Computed values

SnSi$_2$CGe$_2$ in P3m1, 8 GPa by r2SCAN => near-Fermi-level density of states (DOS, window half-width ≈ 0.2 eV) 0.336 states/eV per atom